Compound  Case  Theory  Result
aqueous [MoCl4(H2O)2]⁻  octahedral, quartet  B3LYP-D4/C-PCM with 12 explicit outer waters  av. Mo–Cl bond distance 2.474 angstrom; average Mo–Ow bond distance 2.170 angstrom; number of H-bonds donated to outer-shell waters 4; number of solute–outer water hydrogen bonds with the solute as acceptor 7
[MoCl(OH)3(H2O)2]⁻ in aqueous solution  spin-3/2 octahedral complex  B3LYP-D4/C-PCM with 12 explicit outer waters  av. Mo–Cl bond distance 2.555 angstrom; average Mo–OH bond length 2.085 angstrom; average Mo–Ow bond distance 2.205 angstrom; number of H-bonds donated to outer-shell waters 5; number of solute–outer water hydrogen bonds with the solute as acceptor 8